RPBE run on F_Cu substitutional defect at the Σ5(310)[001] STGB in fcc Cu, coverage of 1 F per 0.20 nm² of grain boundary, strained in tension perpendicular to the boundary at 0 K without Poisson contraction, 40-site bicrystal supercell with a smallest lateral dimension of 3.6 Å and boundaries separated by 12 Å (remark: not checked against measurements) finished: last normal stress before it first gives way = 7.1 GPa
DFT (r2SCAN) run on interstitial O at the (11-21)[1-100] symmetric tilt grain boundary in hcp Ti, coverage of 1 O per 0.25 nm² of grain boundary, strained in tension perpendicular to the boundary at 0 K without Poisson contraction, 36-site bicrystal supercell with a smallest lateral dimension of 5.1 Å and boundaries separated by 13 Å (remark: not checked against measurements; a lower structure of the boundary may exist; the cell's two boundaries interact; the boundary hardly binds this guest, so it's unlikely to reach this coverage) finished: last normal stress before it first gives way = 12.0 GPa